## monoclinic GaKP₄O₁₂ (space group C2/m)
r2SCAN results
K 3p electron count per atom (filled states): 6.0
barycentre of the filled part of the K 3p band referenced to the valence band edge Ev: -10.40 eV
Ga 4s electron count per atom (filled states): 0.5
barycentre of the filled part of the Ga 4s band referenced to the valence band edge Ev: -7.86 eV
Ga 4p electron count per atom (filled states): 0.8
barycentre of the filled part of the Ga 4p band referenced to the valence band edge Ev: -5.66 eV

## rhombohedral PbK₂GeBr₆ (space group R3)
r2SCAN+rVV10 shifted to the HSE06 gap results
computed energy difference ΔE (absorption onset minus band gap): 0.03 eV
absorption threshold for vertical transitions at α = 10 μm⁻¹: 3.01 eV
direct-transition absorption coefficient α(589 nm): 0.00 per μm
ideal PCE at 0.5 μm absorber thickness (direct transitions only): 13.9 %

## monoclinic InAu₆Hf₂ (space group C2/m)
r2SCAN results
ε1 at 633 nm: 0.43
Im(ε) at 633 nm: 23

## monoclinic Zn₃SbI₃ (space group Pm)
r2SCAN+rVV10 results
computed direct band gap with SOC: 1.40 eV

## trigonal InSrLiF₆ (space group P312)
r2SCAN results
first-neighbor distance r(Li–F): 2.04 Å
first-neighbor distance r(In–F): 2.08 Å
first-neighbor distance r(Sr–F): 2.44 Å

## hexagonal AuAg₂Mg₃Y₃ (space group P6̄2m)
r2SCAN results
energy width ΔE of the hyperbolic window: 0.00 eV
mean imaginary dielectric constant ε₂ due to interband transitions at wavelengths of 800 to 2500 nm: 36

## cubic ordered Hf₀.₅Ti₀.₅Rh (space group Fm3̄m)
r2SCAN results
V/N: 16 Å^3/atom

## Co2Ge3 (space group C2/c)
r2SCAN results
electric field gradient Vzz at Co: -2.87 ×10²¹ V/m²
asymmetry parameter of the electric field gradient at Co: 0.89
Co quadrupolar coupling magnitude: 29.1 MHz
highest pure quadrupole resonance frequency of cobalt: 5.71 MHz